Computed values

rSCAN gives La₂In (space group P6₃/mmc) an average DOS within approximately ±0.2 eV of the Fermi level of 1.382 states/eV per atom.
DFT (r2SCAN) predicts that zirconium nitride (space group P6₃/mmc) ((0001) in-plane biaxial strain of +3%) has an average DOS within approximately ±0.2 eV of the Fermi level of 0.247 states/eV per atom, a strain energy E_s of 38.54 meV per atom and an average in-plane normal stress (+ tensile, − compressive) of 16.61 GPa.
PW91 gives B1 tin carbide an average DOS within approximately ±0.2 eV of the Fermi level of 0.500 states/eV per atom and an avg. Fermi velocity v_F of 6.752 10⁵ m/s.
DFT-PBE gives Ti₂MoN₃ (space group P3̄m1) (P = 10 GPa) an average DOS within approximately ±0.2 eV of the Fermi level of 0.485 states/eV per atom.
RPBE predicts that GaVS₄ (space group Cmmm) (P = 10 GPa) has an average DOS within approximately ±0.2 eV of the Fermi level of 0.385 states/eV per atom.
r2SCAN+rVV10 gives NbWS₂Se₂ (space group P6̄m2) (P = 2 GPa) an average DOS within approximately ±0.2 eV of the Fermi level of 0.441 states/eV per atom.
DFT (LDA) predicts that AgSb₂Au (space group Cmmm) (P = 1.5 GPa) has an average DOS within approximately ±0.2 eV of the Fermi level of 0.385 states/eV per atom and an avg. Fermi velocity v_F of 12.22 10⁵ m/s.
DFT-PBE predicts that Fe₂Co₃Ni₃ (space group P4̄m2) ((001) in-plane biaxial strain of -0.8%) has an average DOS within approximately ±0.2 eV of the Fermi level of 0.773 states/eV per atom, a DOS spin polarization near E_F of -60.37 %, a maximum site-projected spin moment of 2.742 μ_B, a strain energy E_s of 1.159 meV per atom and an average in-plane normal stress (+ tensile, − compressive) of -1.955 GPa.
DFT (LDA) predicts that Mn₂AuAl (space group Pmmm) ((001) in-plane biaxial strain of +1.5%) has an average DOS within approximately ±0.2 eV of the Fermi level of 0.913 states/eV per atom, an avg. Fermi velocity v_F of 2.832 10⁵ m/s, a DOS spin polarization near E_F of -39.20 % and a maximum site-projected spin moment of 2.759 μ_B.
DFT-PBEsol gives iron(III) niobate (space group Cmmm) ((001) in-plane biaxial strain of +1%) (remark: not the ground state; doubtful) an average DOS within approximately ±0.2 eV of the Fermi level of 0.172 states/eV per atom and a DOS spin polarization near E_F of -30.91 %.
PBE+D3 predicts that rubidium graphite (space group P6/mmm) (+2% biaxial (0001) strain at constant perpendicular cell length) has an average DOS within approximately ±0.2 eV of the Fermi level of 0.245 states/eV per atom and an average in-plane normal stress (+ tensile, − compressive) of 11.80 GPa.
DFT (r2SCAN) predicts that Mn₆IrPd (space group P6̄m2) (+1.6% [0001] uniaxial strain, lateral dimensions fixed) has an average DOS within approximately ±0.2 eV of the Fermi level of 0.785 states/eV per atom.
DFT-PBE gives Ru2Co3Cu5 (space group P-6m2) an average DOS within approximately ±0.2 eV of the Fermi level of 0.840 states/eV per atom, a DOS spin polarization near E_F of -15.74 % and a maximum site-projected spin moment of 1.386 μ_B.
DFT-PBE predicts that TaW (space group Cmmm) (lattice parameters set to HfW values) has an average DOS within approximately ±0.2 eV of the Fermi level of 0.866 states/eV per atom, an avg. Fermi velocity v_F of 5.589 10⁵ m/s, a modulus of rigidity (Hill average) of 52.65 GPa, a Hill Young's modulus E_H of 143.8 GPa, a Voigt-Reuss-Hill Poisson ratio ν_VRH of 0.365 and a polycrystalline P-wave velocity of 3.883 km/s.
DFT-PBEsol gives MoZr₂N₃ (space group P3̄m1) an average DOS within approximately ±0.2 eV of the Fermi level of 0.503 states/eV per atom.
DFT-PBE gives PtNi₃Al₄ (space group R3) (lattice parameters set to PtNi₃Ga₄ values) an average DOS within approximately ±0.2 eV of the Fermi level of 0.287 states/eV per atom.
rev-vdW-DF2 predicts that NbPF (space group P6̄m2) (remark: doubtful) has an average DOS within approximately ±0.2 eV of the Fermi level of 0.430 states/eV per atom.
DFT-PBE gives CuBiTe₂ (space group R3m) an average DOS within approximately ±0.2 eV of the Fermi level of 0.310 states/eV per atom.
DFT-PBE gives Pb₂HfTaO₆ (space group P4/mmm) (+1% biaxial (001) strain at constant perpendicular cell length) an average DOS within approximately ±0.2 eV of the Fermi level of 0.332 states/eV per atom.
DFT (LDA) gives CoNiAl2 (space group P4/mmm) (+2.4% biaxial strain in the (100) plane, other dimensions held) an average DOS within approximately ±0.2 eV of the Fermi level of 0.580 states/eV per atom, an avg. Fermi velocity v_F of 3.821 10⁵ m/s, a strain energy E_s of 16.10 meV per atom and an average in-plane normal stress (+ tensile, − compressive) of 9.118 GPa.
MS2 predicts that TiCr₄C₅ (space group R3̄m) has an average DOS within approximately ±0.2 eV of the Fermi level of 0.387 states/eV per atom, a DOS spin polarization near E_F of 47.05 % and a maximum site-projected spin moment of 2.012 μ_B.
DFT-PBEsol gives BaSnCO (space group P3m1) (remark: doubtful) an average DOS within approximately ±0.2 eV of the Fermi level of 0.016 states/eV per atom.
PBE+D3 gives CsBaSb₄ (space group Pm) ((100) in-plane biaxial strain of +1%) an average DOS within approximately ±0.2 eV of the Fermi level of 0.312 states/eV per atom.
DFT-PBE gives cubic titanium carbide an average DOS within approximately ±0.2 eV of the Fermi level of 0.147 states/eV per atom.
rSCAN predicts that NiAs-type CrAs (space group P63/mmc) has an average DOS within approximately ±0.2 eV of the Fermi level of 0.493 states/eV per atom, an avg. Fermi velocity v_F of 4.912 10⁵ m/s, a DOS spin polarization near E_F of 41.60 % and a maximum site-projected spin moment of 2.862 μ_B. Experimentally, CrAs (phase not stated) has an ordered moment of 1.7 μB (for Cr, helimagnetic, ambient pressure, neutron diffraction).
LAK gives PbSiGe2 (space group R3m) (+2.4% uniaxial strain along [0001], other dimensions held) an average DOS within approximately ±0.2 eV of the Fermi level of 0.134 states/eV per atom.
DFT (r2SCAN) gives CoPtAl₂ (space group Fm3̄m) (lattice parameters set to CoNiAl₂ values) an average DOS within approximately ±0.2 eV of the Fermi level of 0.173 states/eV per atom, an avg. Fermi velocity v_F of 10.29 10⁵ m/s, a DOS spin polarization near E_F of 53.02 %, a modulus of rigidity (Hill average) of 130.7 GPa, a Hill Young's modulus E_H of 342.3 GPa and a C11 of 415.3 GPa.
SCAN predicts that ReSTe (space group P6̄m2) has an average DOS within approximately ±0.2 eV of the Fermi level of 0.774 states/eV per atom.
DFT-PBE gives zirconium carbosulfide MAX phase (P = 7.5 GPa) an average DOS within approximately ±0.2 eV of the Fermi level of 0.187 states/eV per atom.
optB88-vdW predicts that AgYNF (space group P3m1) (remark: doubtful) has an average DOS within approximately ±0.2 eV of the Fermi level of 0.266 states/eV per atom and an avg. Fermi velocity v_F of 2.651 10⁵ m/s.
DFT (r2SCAN) predicts that L12 CuAu₃ (lattice parameters set to LiAu₃ values) (remark: doubtful) has an average DOS within approximately ±0.2 eV of the Fermi level of 0.248 states/eV per atom and an avg. Fermi velocity v_F of 9.587 10⁵ m/s.
DFT-PBEsol gives rock-salt vanadium carbide ((001) in-plane biaxial strain of +1.6%) an average DOS within approximately ±0.2 eV of the Fermi level of 0.573 states/eV per atom, an avg. Fermi velocity v_F of 4.604 10⁵ m/s, a strain energy E_s of 9.718 meV per atom and an average in-plane normal stress (+ tensile, − compressive) of 11.36 GPa.